DFT results

1. water-induced Ge–Si bond scission in aqueous GeH(OH)2-SiH3 (a molecular model of SiGe), microsolvated by 3 additional waters, in pure water, direct adduct-free channel: r2SCAN-D4/SMD//B3LYP-D4 (remark: this method missed its lab check; in ωB97M-V/SMD it lies below a neighboring minimum, so is no barrier from that side) G_rel of the 2nd TS (2 H transfers, T = 25 °C, zero at isolated reactants) 132.6 kJ/mol
2. aqueous cleavage of the Si-O bond of Si(OH)3-OPO(OH)2 (a cluster model of phosphosilicate glass) by water (helped by H3PO4), microsolvated by 3 extra waters, 1 mol/L etchant, associative route: r2SCAN-D4/SMD//B3LYP-D4 (remark: this method missed its lab check; in ωB97M-V/SMD it lies below a neighboring minimum, so is no barrier from that side) relative free energy of the second transition structure (H transfer) at 25 °C, with the sum of the isolated reactants set to zero 12.9 kJ/mol
3. aqueous-phase Ge–H bond breaking induced by OH⁻ in the Ge(SiH3)2(OH)–H cluster representing SiGe, microsolvated by 3 extra waters, 1 mol/L etchant, associative route: ωB97M-V/C-PCM//B3LYP-D4 (remark: this method missed its lab check; no saddle was found, so a constrained structure stands in for it) free energy of the second transition state (Ge–H bond breaking) relative to the isolated reactants at 25 °C 90.2 kJ/mol
4. Si-O bond-breaking step in the wet etch of Si(OSiH3)2(CH3)-OSiH3 (low-k organosilicate glass cluster model) by aqueous HF with HCl, associative reaction path, 1 M etchant as a preformed complex, 3 added explicit waters: LC-ωPBE-D3(BJ)/SMD//B3LYP-D4 (remark: this method missed its lab check; in ωB97M-V/SMD it lies below a neighboring minimum, so is no barrier from that side) free energy of the second transition state (Si–O bond breaking) relative to the isolated reactants at 25 °C 58.6 kJ/mol
5. aqueous reaction in which ethaneperoxoic acid oxidizes Si(OH)F2-H at its Si–H bond, stepwise oxidative pathway, 1 M etchant, 3 added explicit waters: ωB97M-V/SMD//B3LYP-D4 (remark: this method missed its lab check; in ωB97M-V/SMD it lies below a neighboring minimum, so is no barrier from that side) relative free energy of the second transition structure (H transfer) at 25 °C, with the sum of the isolated reactants set to zero 35.3 kJ/mol
6. Ge-O bond breaking by acid hydrolysis (H3O⁺, aqueous) in the GeH2(SiH3)-OH cluster model of SiGe, microsolvated by 3 extra waters, 1 mol/L etchant, associative route: ωB97M-V/C-PCM//B3LYP-D4 (remark: this method missed its lab check; no saddle was found, so a constrained structure stands in for it) free energy of the second transition state (Ge–O bond breaking) relative to the isolated reactants at 25 °C 32.1 kJ/mol
7. water-induced Ge–Si bond scission in aqueous GeH2(OH)-SiH3 (a molecular model of SiGe), microsolvated by 3 additional waters, in pure water, direct adduct-free channel: LC-ωPBE-D3(BJ)/SMD//B3LYP-D4 (remark: this method missed its lab check; in ωB97M-V/SMD it lies below a neighboring minimum, so is no barrier from that side) G_rel of the 2nd TS (2 H transfers, T = 25 °C, zero at isolated reactants) 155.4 kJ/mol
8. aqueous oxidation of the Si-Si bond of SiHF-Si on an edge of a ten-atom cage cut from silicon and capped with H, as on a (100) face (a cluster model of silicon) by peracetic acid, stepwise oxidative pathway, 1 M etchant, 3 added explicit waters: r2SCAN-D4/SMD//B3LYP-D4 (remark: this method missed its lab check; a structure keeps a stray imaginary mode) relative Gibbs energy of TS2 at 25 °C (forming Si–O, breaking Si–Si and O–O, 2 H transfers, separated reactants = 0) 27.9 kJ/mol
9. cleavage of the Si–O bond by HF in water for the Si(OH)3-OSiH3 cluster model of SiO2, microsolvated by 3 extra waters, 1 mol/L etchant, associative route: r2SCAN-D4/SMD//B3LYP-D4 (remark: this method missed its lab check; in ωB97M-V/SMD it lies below a neighboring minimum, so is no barrier from that side) relative free energy of the second transition structure (H transfer) at 25 °C, with the sum of the isolated reactants set to zero 32.3 kJ/mol, TS3 free energy vs. free reactants (Si-O bond rupture, 25 °C) 38.4 kJ/mol
10. aqueous cleavage of the Si-O bond of SiH2(SiH3)-OH (a cluster model of silicon) by HF with H3O⁺, associative reaction path, 1 M etchant as a preformed complex, 3 added explicit waters: r2SCAN-D4/SMD//B3LYP-D4 (remark: this method missed its lab check; no saddle was found, so a constrained structure stands in for it) free energy of the second transition state (Si–O bond breaking) relative to the isolated reactants at 25 °C 21.8 kJ/mol
11. aqueous cleavage of the Si-O bond of SiH-O at a corner of the cage Si4O6, whose other corners bear H (a cluster model of hydrogen silsesquioxane) by HF, microsolvated by 3 extra waters, 1 mol/L etchant, associative route: LC-ωPBE-D3(BJ)/SMD//B3LYP-D4 (remark: this method missed its lab check; in ωB97M-V/SMD it lies below a neighboring minimum, so is no barrier from that side) ΔG‡ of TS2 (Si–O scission with 2 H transfers, 25 °C) measured from the separated reactants 16.0 kJ/mol
12. the aqueous cleavage of the Ge-Ge bond of Ge(GeH3)2(OH)-GeH3 (a cluster model of germanium) by HF, 3 further explicit waters, etchant at 1 mol/L, direct path with no adduct: ωB97M-V/SMD//B3LYP-D4 (remark: this method missed its lab check; in ωB97M-V/SMD it lies below a neighboring minimum, so is no barrier from that side) relative free energy of the second transition structure (H transfer) at 25 °C, with the sum of the isolated reactants set to zero 125.0 kJ/mol
13. the aqueous cleavage of the Zn-O bond of Zn(OH)(H2O)2-OZn(OH)(H2O)2 (a cluster model of an oxide of In, Ga, Zn or Sn, such as IGZO or ITO) by H2PO4⁻, 3 further explicit waters, etchant at 1 mol/L, a path on which the metal first binds the new group: r2SCAN-D4/SMD//B3LYP-D4 (remark: this method missed its lab check; no saddle was found, so a constrained structure stands in for it; includes the metal's uptake of water; the metal may hold too few waters; forms with a further bridge, which can be much lower, were left out) Gibbs free energy of TS2 (Zn–O bond formation) relative to the separated reactants at 25 °C -27.5 kJ/mol
14. the aqueous cleavage of the Si-O bond of Si(OH)2F-OSi(OH)3 (a cluster model of SiO2) by water (helped by H3PO4), 3 further explicit waters, etchant at 1 mol/L, associative path: ωB97M-V/C-PCM//B3LYP-D4 (remark: this method missed its lab check; in ωB97M-V/SMD it lies below a neighboring minimum, so is no barrier from that side) G_rel of the 2nd TS (2 H transfers, T = 25 °C, zero at isolated reactants) 47.6 kJ/mol, TS3 free energy vs. free reactants (Si-O bond rupture, 25 °C) 46.8 kJ/mol
15. the aqueous cleavage of the Si-O bond of Si(OH)2F-OSiH3 (a cluster model of SiO2) by HF, 3 further explicit waters, etchant at 1 mol/L, associative path: DLPNO-CCSD(T)/CBS//B3LYP-D4 plus ωB97M-V/SMD solvation (remark: this method missed its lab check; in ωB97M-V/SMD it lies below a neighboring minimum, so is no barrier from that side) relative free energy of the second transition structure (H transfer) at 25 °C, with the sum of the isolated reactants set to zero 40.5 kJ/mol
16. aqueous cleavage of the Si-O bond of SiH-O at a corner of the cage Si4O6, whose other corners bear H (a cluster model of hydrogen silsesquioxane) by HF with H3O⁺, associative reaction path, 1 M etchant as a preformed complex, 3 added explicit waters: PBE0-D3(BJ)/SMD//B3LYP-D4 (remark: this method missed its lab check; in ωB97M-V/SMD it lies below a neighboring minimum, so is no barrier from that side) ΔG‡ of TS2 (Si–O scission with 2 H transfers, 25 °C) measured from the separated reactants 32.8 kJ/mol
17. Si-O bond-breaking reaction of water with the borosilicate glass model SiF3-OB(OH)2 in aqueous solution, associative reaction in pure water with 3 more waters included explicitly: r2SCAN-D4/SMD//B3LYP-D4 (remark: this method missed its lab check; in ωB97M-V/SMD it lies below a neighboring minimum, so is no barrier from that side) relative free energy of the second transition structure (H transfer) at 25 °C, with the sum of the isolated reactants set to zero -4.6 kJ/mol, G(TS4) − G(separated reactants) for Si-O cleavage at 25 °C 12.4 kJ/mol
18. aqueous cleavage of the Si-O bond of SiF2-O in the ring SiF2O(SiH2O)4 (a cluster model of SiO2) by HF with H3O⁺, associative reaction path, 1 M etchant as a preformed complex, 3 added explicit waters: PBE0-D3(BJ)/SMD//B3LYP-D4 (remark: this method missed its lab check; in ωB97M-V/SMD it lies below a neighboring minimum, so is no barrier from that side) relative free energy of the second transition structure (H transfer) at 25 °C, with the sum of the isolated reactants set to zero 43.9 kJ/mol, TS3 free energy vs. free reactants (Si-O bond rupture, 25 °C) 51.2 kJ/mol
19. Ge–Si bond cleavage in Ge(SiH3)(OH)2-SiH3 (SiGe cluster model) by two HF molecules in aqueous solution, 3 more waters included explicitly, 1 mol dm⁻³ etchant with its components already associated, proceeds directly with no adduct: LC-ωPBE-D3(BJ)/SMD//B3LYP-D4 (remark: this method missed its lab check; in ωB97M-V/SMD it lies below a neighboring minimum, so is no barrier from that side) G_rel of the 2nd TS (2 H transfers, T = 25 °C, zero at isolated reactants) 151.6 kJ/mol
20. wet chemical oxidation of the In-N bond in InN (cluster model In(OH)2(H2O)-NH2) by aqueous Br2, stepwise oxidative pathway, 1 M etchant, 3 added explicit waters: ωB97M-V/SMD//B3LYP-D4 (remark: this method missed its lab check; no saddle was found, so a constrained structure stands in for it; in ωB97M-V/SMD it lies below a neighboring minimum, so is no barrier from that side; includes the metal's uptake of water; the metal may hold too few waters) ΔG‡ of TS2 (Br–Br scission, 25 °C) measured from the separated reactants -1.6 kJ/mol
21. ethylenediamine-mediated hydrolysis of the Si–O linkage in the SiO2 model compound Si(OSiH3)2F-OSiH3 under aqueous conditions, microsolvated by 3 extra waters, 1 mol/L etchant, associative route: ωB97M-V/SMD//B3LYP-D4 (remark: this method missed its lab check; in ωB97M-V/SMD it lies below a neighboring minimum, so is no barrier from that side) relative free energy of the second transition structure (H transfer) at 25 °C, with the sum of the isolated reactants set to zero 11.0 kJ/mol
22. the aqueous cleavage of the B-F bond of [B(OH)F2-F]⁻ by water, 3 further explicit waters, in pure water, dissociative path: PBE0-D3(BJ)/SMD//B3LYP-D4 (remark: this method missed its lab check; no saddle was found, so a constrained structure stands in for it; in ωB97M-V/SMD it lies below a neighboring minimum, so is no barrier from that side) ΔG‡ of TS2 (B–O bond making with H transfer, 25 °C) measured from the separated reactants 78.3 kJ/mol
23. aqueous-phase Ge–O bond cleavage by H2O in the Ge(OH)3-OSiH3 model cluster for the oxide of SiGe, associative reaction in pure water with 3 more waters included explicitly: r2SCAN-D4/SMD//B3LYP-D4 (remark: this method missed its lab check; in ωB97M-V/SMD it lies below a neighboring minimum, so is no barrier from that side) G_rel of the 2nd TS (2 H transfers, T = 25 °C, zero at isolated reactants) 27.3 kJ/mol, TS3 free energy referenced to the free reactants (H transfer, 25 °C) 31.3 kJ/mol, G(TS4) − G(separated reactants) for Ge-O cleavage at 25 °C 37.4 kJ/mol
24. aqueous Si(OSiH3)(NH2)2-NHSiH3 + HF + H3O⁺ reaction (Si–N cleavage, silicon oxynitride cluster model), associative reaction path, 1 M etchant as a preformed complex, 3 added explicit waters: ωB97M-V/C-PCM//B3LYP-D4 (remark: this method missed its lab check; in ωB97M-V/SMD it lies below a neighboring minimum, so is no barrier from that side) G_rel of the 2nd TS (2 H transfers, T = 25 °C, zero at isolated reactants) -52.1 kJ/mol, Gibbs free energy of the fourth transition state (H transfer) relative to the separated reactants at 25 °C -83.8 kJ/mol
25. the aqueous cleavage of the Si-Si bond of SiH2(OH)-Si(SiH3)3 (a cluster model of silicon) by water, 3 further explicit waters, in pure water, direct path with no adduct: LC-ωPBE-D3(BJ)/SMD//B3LYP-D4 (remark: this method missed its lab check; in ωB97M-V/SMD it lies below a neighboring minimum, so is no barrier from that side) relative free energy of the second transition structure (H transfer) at 25 °C, with the sum of the isolated reactants set to zero 60.1 kJ/mol
26. aqueous cleavage of the Si-O bond of Si(OSi(OH)3)2(OH)-OSi(OH)3 (a cluster model of SiO2) by HF, microsolvated by 3 extra waters, 1 mol/L etchant, associative route: ωB97M-V/C-PCM//B3LYP-D4 (remark: this method missed its lab check; in ωB97M-V/SMD it lies below a neighboring minimum, so is no barrier from that side) free energy of the second transition state (Si–O bond breaking and hydrogen transfer) with respect to the isolated reactants at 25 °C 54.2 kJ/mol
27. the aqueous cleavage of the Y-O bond of Y(OH)2(H2O)-OY(OH)2(H2O) (a cluster model of Y2O3) by H3PO4, 3 further explicit waters, etchant at 1 mol/L, a path on which the metal first binds the new group: PBE0-D3(BJ)/SMD//B3LYP-D4 (remark: this method missed its lab check; in ωB97M-V/SMD it lies below a neighboring minimum, so is no barrier from that side; includes the metal's uptake of water; the metal may hold too few waters; forms with a further bridge, which can be much lower, were left out) relative free energy of the second transition structure (H transfer) at 25 °C, with the sum of the isolated reactants set to zero -135.9 kJ/mol
28. the aqueous cleavage of the Sn-O bond of Sn(OH)3-OZn(OH)(H2O)2 (a cluster model of an oxide of In, Ga, Zn or Sn, such as IGZO or ITO) by HF2⁻, 3 further explicit waters, etchant at 1 mol/L, a path on which the metal first binds the new group: r2SCAN-D4/SMD//B3LYP-D4 (remark: this method missed its lab check; in ωB97M-V/SMD it lies below a neighboring minimum, so is no barrier from that side; includes the metal's uptake of water; the metal may hold too few waters; forms with a further bridge, which can be much lower, were left out) relative free energy of the second transition structure (H transfer) at 25 °C, with the sum of the isolated reactants set to zero -99.8 kJ/mol
29. reaction of the F⁻ anion with SiH(SiH3)2–GeH3 (model compound for SiGe) that cleaves the Si–Ge linkage in water, microsolvated by 3 extra waters, 1 mol/L etchant, associative route: LC-ωPBE-D3(BJ)/SMD//B3LYP-D4 (remark: this method missed its lab check; no saddle was found, so a constrained structure stands in for it) free energy of the second transition state (Si–Ge bond breaking) relative to the isolated reactants at 25 °C 120.8 kJ/mol
30. cleavage of the Sn–O bond by HF in water for the Sn(OH)2F-OSn(OH)3 cluster model of SnO2, extra explicit waters: 3, etchant: 1 M, path: new group binds to the metal first: LC-ωPBE-D3(BJ)/SMD//B3LYP-D4 (remark: this method missed its lab check; no saddle was found, so a constrained structure stands in for it; includes the metal's uptake of water; the metal may hold too few waters; forms with a further bridge, which can be much lower, were left out) free energy of the second transition state (Sn–O bond breaking) relative to the isolated reactants at 25 °C -54.2 kJ/mol
31. HF2⁻-induced Si–Si bond breaking in water at SiF-Si underneath the dimer of the H-passivated Si9 cage mimicking Si(100), microsolvated by 3 extra waters, 1 mol/L etchant, associative route: r2SCAN-D4/SMD//B3LYP-D4 (remark: this method missed its lab check; no saddle was found, so a constrained structure stands in for it; in ωB97M-V/SMD it lies below a neighboring minimum, so is no barrier from that side) ΔG‡ of TS2 (Si–Si scission, 25 °C) measured from the separated reactants 55.0 kJ/mol
32. the aqueous cleavage of the Si-O bond of Si(OH)F2-OSiH3 (a cluster model of SiO2) by HF, 3 further explicit waters, etchant at 1 mol/L, associative path: PBE0-D3(BJ)/SMD//B3LYP-D4 (remark: this method missed its lab check; in ωB97M-V/SMD it lies below a neighboring minimum, so is no barrier from that side) relative free energy of the second transition structure (H transfer) at 25 °C, with the sum of the isolated reactants set to zero 27.1 kJ/mol